carborundum in P63mc, B4 structure, fully relaxed (pure) shear in the (0001)[1-100] system
functional: HSE06 on r2SCAN geometries
remark: on a coarse k-mesh that may miss the band edges
Eg at the highest stress reached with r2SCAN: 1.21 eV

rutile tin(IV) oxide, pair made of antimony at the tin position and indium at the tin position, charge +1, spin 1/2, about Cs symmetry, nucleus: Sn with 6 O at 2.04 to 2.12 Å, 4.88 Å from the atom with the most spin, mean of 2 alike
functional: DFT-HSE06
N↑ − N↓ in the atom's Voronoi cell: 0.000 electrons

interstitial O in amorphous Ga-Zn oxide (Ga:Zn = 5:1), at a site where it rests at charge 0 as a peroxide ion, with O bonded to Ga at 1.98 Å, Zn at 2.02 Å, and O bonded to Ga at 1.89 Å, Zn at 2.06 Å
functional: DD-PBE0
remark: a learned potential made the glass; not checked against measurements, and a related check on crystals missed; a single hole may be bound too weakly; one site in one model
transition level ε(-/2-) measured down from the CBM: 2.56 eV
transition level ε(-/2-) measured from the VBM: 2.15 eV

intermediate of the gas-phase ligand exchange Rh(EtCp)(chd) + AlCl3 → Rh(chd)Cl + Al(EtCp)Cl2, singlet, with both the old and the new bonds; chd: 1,3-cyclohexadiene
functional: ωB97M-V//ωB97X-D3(BJ)
remark: not checked against measurements
H_rel (298 K, separated reactants as zero): -42.8 kJ mol⁻¹

amorphous Ta45N30O25, melt-quenched
functional: DFT-PBEsol
remark: a learned potential made the glass
density of states at the Fermi level: 0.27 states/(eV atom)

6-atom Nb nanocluster on the clean (10-10) face of wurtzite-type ZnO, lowest-energy geometry found, no chemical reaction with the support
functional: DFT-PBEsol
remark: the same calculation in r2SCAN+rVV10 missed its lab check; a larger cell may hold a lower, longer shape; rests on an intact structure that is metastable against reacting with the surface; the program warned about an electronic state
per-atom atomization energy of the supported cluster, to free atoms and the bare surface: 5.97 eV

amorphous phase of Si2N2O, reaction Si-O + CH3OH → Si-OCH3 + H-O of one molecule with one Si-O bond, a single typical 1.61 Å bond between the attacked Si (bound to 3 O, 1 N) and the leaving O (bound to 2 Si, bond angle 114°)
functional: rev-vdW-DF2 on r2SCAN+rVV10 geometries
remark: not checked against measurements; a learned potential made the glass
energy of the unreacted molecule adjacent to the bond vs. the isolated molecule and guest-free glass: 1.74 eV

periclase (magnesium monoxide), phosphorus interstitial, charge state -1, free-carrier scattering neglected, defect concentration 1 × 10²⁰ cm⁻³, T = 300 K, RTA
functional: r2SCAN + T-matrix and Boltzmann transport
remark: this method missed its lab check on dopants that give free carriers; the defect's scattering is probably a little low
phonon frequency at 50% thermal conductivity accumulation: 5.9 THz
Λph at 50% cumulative κph: 22 nm

Al7GaN8 in Cm, carbon at the nitrogen position, ordered alloy structure, 2a position with a local environment of 3 Al and 1 Ga, site–neighbour distances averaging 1.91 Å
functional: DFT-r2SCAN
Bader charge of the C atom in charge state +3: 0.56 e

Al(N(CH3)2)(MeCp) adsorbed on Al-terminated D023-ZrAl3(110)
functional: r2SCAN+rVV10//rev-vdW-DF2
remark: the same calculation in rev-vdW-DF2 missed its lab check
reaction energy to form it from solid aluminum and gaseous CH4, NH3 and H2: 6.69 eV

gaseous FeOBr, name: bromooxoiron
functional: binary-encounter-Bethe (BEB) theory on G0W0 levels//ωB97X-D3(BJ)
remark: not checked against measurements
electron-impact ionization rate constant (Maxwellian EEDF, Te = 2 eV): 2.1e-16 m³/s
electron-impact ionization rate constant (Maxwellian EEDF, Te = 3 eV): 1.8e-15 m³/s
electron-impact ionization rate constant (Maxwellian EEDF, Te = 5 eV): 1.2e-14 m³/s
electron-impact ionization rate constant (Maxwellian EEDF, Te = 10 eV): 6.2e-14 m³/s

beta-trisilicon tetranitride, iridium at the silicon position, charge 0, spin 1/2, about Cs symmetry, nucleus: Ir with 5 N at 1.86 to 2.49 Å, part of the defect and with the most spin
functional: DFT-HSE06
remark: transition-metal guests' couplings missed their lab check; much of the isotropic part may be the PAW potential's error; the PAW potential made test molecules' isotropic parts too large; the orbital term is left out, and may be large; the isotropic part lacks core polarization; in a test radical the isotropic part was over 25% off the all-electron value
isotropic hyperfine constant a_iso of iridium-193: -49.5 MHz

cubic boron monoarsenide, hafnium at the boron position, defect charge -1, off-center Hf resembling an interstitial next to a vacancy, scattering by free carriers excluded, 1e20 defects per cm³
functional: HSE06 (partly with r2SCAN force constants) + T-matrix and Boltzmann transport
remark: the same calculation in r2SCAN missed its lab check on dopants that give free carriers; may not be converged in the phonon mesh; rough, as its electronic state depends on the k-points; rough, as a distortion around the defect is nearly unstable
lattice thermal conductivity at room temperature with a boundary scattering length of 20 nm: 12.0 W m⁻¹ K⁻¹
lattice thermal conductivity at room temperature with a boundary scattering length of 100 nm: 19.7 W m⁻¹ K⁻¹
lattice thermal conductivity at room temperature with a boundary scattering length of 1000 nm: 25.4 W m⁻¹ K⁻¹

alpha-aluminum(III) oxide, pair made of hafnium at the aluminum position and germanium at the aluminum position, charge +1, spin 1/2, about C3 symmetry, nucleus: Hf with 6 O at 2.03 to 2.06 Å, part of the defect, 2.78 Å from the atom with the most spin
functional: PBEsol on HSE06 geometries
remark: this charge is never the stable one
N↑ − N↓ in the atom's Voronoi cell: 0.024 electrons

N2H4* dissociation to 2 NH2* on the Mo(110) surface covered with 2.7 N(CH3)2 per nm², lateral cell area: 1.12 nm²
functional: harmonic transition-state theory on optB88-vdW//rev-vdW-DF2
remark: the same calculation in rev-vdW-DF2 missed its lab check on clean surfaces' barriers
base-10 logarithm of the forward reaction rate constant in s⁻¹ at 200 °C: 12.6
base-10 logarithm of the forward reaction rate constant in s⁻¹ at 300 °C: 12.7
base-10 logarithm of the forward reaction rate constant in s⁻¹ at 400 °C: 12.9
log10 of the backward rate constant in site⁻¹ s⁻¹ at 300 °C and unit coverages: -14.6

clean (110) surface of GaAs, O atom (bonded to H and O) of intact adsorbed H2O2, surface coverage 0.74 nm⁻²
functional: r2SCAN ΔSCF on r2SCAN+rVV10 geometries
remark: not checked against measurements; at best metastable, as a reacted form is lower; less sure, as electrons probably drifted into a level that the hole pulls down
O 1s binding energy shift relative to the O atom bonded to H and O in gas-phase H2O2: -3.15 eV
ΔEFS(O 1s) relative to O bonded to H and O in gas-phase H2O2: -3.90 eV

Si(100)-2×1 surface saturated with H–Si–Si–NH2 dimers, all oriented the same way within a row, C atom (in C5H2F6O2; bonded to 3 F and C; one of 2 alike) of reacted hexafluoroacetylacetone (enol) (inserted into a surface Si-Si bond), surface coverage 0.85 nm⁻²
functional: r2SCAN ΔSCF on r2SCAN+rVV10 geometries
remark: its lab check passed, but had no case like this; other products may be lower; less sure, as electrons probably drifted into a level that the hole pulls down
BE(C 1s) relative to E_vac of the surface prior to adsorption (single-line experimental calibration): 296.82 eV

bixbyite diindium trioxide in Ia-3, lithium at the indium position, C2 In site, +1 charge, spin-polarized with 1 unpaired electron(s), phonon–carrier scattering neglected
functional: HSE06 (partly with r2SCAN force constants) + T-matrix and Boltzmann transport
remark: the same calculation in r2SCAN missed its lab check on dopants that give free carriers; the defect's scattering is probably a little low; leaves out scattering by the defect's spin or reorientation; rough, as an atom is too loosely held to be harmonic
defect concentration for a 10% reduction in lattice thermal conductivity at room temperature: 3.5e+19 per cm³
defect concentration for a 50% reduction in lattice thermal conductivity at room temperature: 6.1e+20 per cm³

CH3OH* → CH3* + OH* on Al-terminated NiAl(100)
functional: optB88-vdW//rev-vdW-DF2
remark: the same calculation in rev-vdW-DF2 missed its lab check
activation barrier relative to the adsorbed reactant: 0.90 eV
transition-state energy relative to the gas-phase reactant: -0.16 eV

gaseous SeCl(NEt2), name: chloro(diethylamido)selenium
functional: ωB97M-V//ωB97X-D3(BJ)
Se 4p contribution to the orbital from which the electron is removed in vertical ionisation: 78 %
Cl 3p contribution to the orbital from which the electron is removed in vertical ionisation: 17 %
r.m.s. radius of the orbital that loses an electron on vertical ionisation: 1.7 Å

H3O⁺-assisted cleavage of the Si–N bond of Si(NHSiH3)(NH2)2-NHSiH3 (a Si3N4 model cluster) by H3PO4 in water, associative route in 1 M pre-associated etchant with 3 extra explicit solvent waters
functional: ωB97M-V/C-PCM//B3LYP-D4
remark: this method missed its lab check
Gibbs energy of the third reaction intermediate (adduct) minus the summed Gibbs energies of the individual reactants at 25 °C: -52.8 kJ mol⁻¹
Gibbs free energy of the fourth transition state (Si-N bond cleavage) relative to the separated reactants at 25 °C: -41.0 kJ mol⁻¹
Gibbs energy ΔG of the post-reactive complex relative to the reactants at infinite separation (25 °C): -112.6 kJ mol⁻¹

reaction TiCpCl3* → TiCl3* + (Cp)* on Si-terminated C54-TiSi2(111) precovered with 17.6 Ti per nm², lateral cell area: 1.36 nm²
functional: harmonic transition-state theory on optB88-vdW//rev-vdW-DF2
remark: the same calculation in rev-vdW-DF2 missed its lab check on clean surfaces' barriers; the program warned about an electronic state; an adsorbed state may be short-lived; it may split as it lands; DFT didn't follow the whole path; may be too fast, as any rise to the separated fragments isn't counted
base-10 logarithm of the forward reaction rate constant in s⁻¹ at 200 °C: 6.4
base-10 logarithm of the forward reaction rate constant in s⁻¹ at 300 °C: 7.6
base-10 logarithm of the forward reaction rate constant in s⁻¹ at 400 °C: 8.4

RuCp2 adsorbed on GaN(0001), with three F for every four top Ga atoms, adsorbed without dissociation, 0.95/nm²
functional: r2SCAN+rVV10
remark: the slab has an unscreened polarization field; a bond of the surface opens
surface deformation energy: 1.73 eV
adsorbate preparation energy: 1.62 eV
interaction energy of the deformed adsorbate and surface: -4.94 eV
nonlocal dispersion component of E_ads: -0.54 eV

amorphous Ga2O3 with one added Ni atom, q = +2, cell-to-cell mean
functional: PBEsol on r2SCAN geometries
remark: not checked against measurements; a learned potential made the glass
overall barrier to travel 10 Å from the most stable position: 2.50 eV

ZnSe (F-43m) with As on 3.12% of the Se sites (6.9×10²⁰ cm⁻³), periodic array of neutral dopants, at the undoped r2SCAN lattice, no spin-orbit coupling
functional: DFT-r2SCAN
remark: not checked against measurements; the mass is rough, as the band is strongly mixed
v_doped/v_undoped (band velocity at the Fermi surface, supercell folding corrected): 0.97

clean NiSi(010) surface (indexed in Pnma with b as the shortest axis), surface Ni atom (bonded to 4 Si, and to O of the adsorbate; 0.2 Å above the adsorbate-free surface's top heavy atom) beside intact adsorbed Ti(OiPr)4, surface coverage 0.44 nm⁻²
functional: RPBE ΔSCF on r2SCAN+rVV10 geometries
remark: its lab check passed, but had no case like this; the thin slab distorts; the surface is metastable, as it has a lower form; partly dissociated, with a bond stretched by over 18%; its calibration, in a metal, may not carry over
Ni 2p3/2 core-level binding energy (CLBE, Fermi-level reference, aligned to one measured peak): 852.95 eV

gas-phase reaction Ru(dmbd)(CO)2 + C6H5OH → RuH(OC6H5)(dmbd)(CO)2, second reactant: a molecular model of a phenolic hydroxyl; surface modeled: an oxidised carbon mask, or a resist; dmbd: 2,3-dimethylbutadiene
functional: PBE0-D3(BJ)//ωB97X-D3(BJ)
remark: not checked against measurements
enthalpy of reaction at 298 K: -17.1 kJ mol⁻¹

GaF3(01-12) at its fivefold site, ligand transfer F* + SiCl(CH3)3 → Cl* + SiF(CH3)3, which hands Cl to a top Ga atom (originally bonded to 5 F), A = 2.01 nm² per surface cell
functional: r2SCAN+rVV10
remark: not checked against measurements
adsorption energy of the unreacted molecule (negative = exothermic): -1.27 eV
energy of the adsorbed products relative to the separated reactants, before desorption: -1.56 eV

amorphous In-Ga-Zn oxide (In:Ga:Zn = 1:2:1), O atom (neighbours Ga at 1.85 Å (which has 4 O), Ga at 1.86 Å (4 O), In at 2.16 Å (6 O)), defect-free, quenched sample 7, 1 eV broadening, energy scale calibrated to ZnO's measured peak
functional: r2SCAN with a full core hole
remark: such values missed their lab check; a learned potential made the glass
leading-edge position of the O K-edge XAS at σ_abs = 0.25 Mb: 532.60 eV
O K-edge absorption centroid position in the 528–548 eV window: 538.36 eV
position of the 1st of 2 absorption peaks at the O K edge: 534.0 eV
E_peak (O K-edge XAS, 2nd of 2 peaks): 537.5 eV

zinc blende indium monophosphide, pair made of selenium at the phosphorus position and carbon at the phosphorus position, charge 0, Cs symmetry, local vibrational mode: the 2nd highest of 3
functional: DFT-r2SCAN
¹²C→¹³C isotope shift of the harmonic frequency for the defect's C atom: -19.9 cm-1

sphalerite-type ZnS(110) with a 2:1 mix of molecular and dissociated (SH + H) H2S, totaling one molecule per surface Zn, band of the rock of CH3 bonded to Si (mixed with the antisymmetric Si-C stretch of CH3 bonded to Si; the 3rd highest in wavenumber of 3 such; 2 modes per cell) at the reacting site after the step S-H* + SiMe3(NMe2) → S-SiMe3* + HNMe2, A_cell = 1.2 nm²
functional: r2SCAN+rVV10
remark: the product may have lower forms
harmonic frequency ω of the band's lowest-frequency mode: 680 cm-1
maximum harmonic wavenumber among the band's modes: 692 cm-1

cubic Y2O3 in Ia-3, vanadium (V, which isn't a vacancy) on Y's site, on the Y site with 6 O neighbours at a mean 2.28 Å, net spin 2 μB at charge 0 and 3 μB at charge -1
functional: DFT-HSE06
offset ΔQ of the potential energy curve minima for charge states 0 and -1: 1.80 amu^½ Å
max. atomic displacement, 0/-1: 0.18 Å